DFT results

Within r²SCAN+rVV10, a C atom (in C12H10Co2O6; bonded to O, C and 2 Co) of reacted dicobalt hexacarbonyl tert-butylacetylene (rearranged) on Mo(110) with one threefold-site O atom per two top-layer Mo atoms (2×1 periodicity) (coverage 0.55 per nm²) (remark: other products may be lower) is found to have a bond length C-O of 1.32 Å, a bond length C-C of 1.43 Å, a shortest bond length C-Co of 1.97 Å, a longest bond length C-Co of 2.19 Å and a height above the adsorbate-free surface's top heavy atom of 1.5 Å.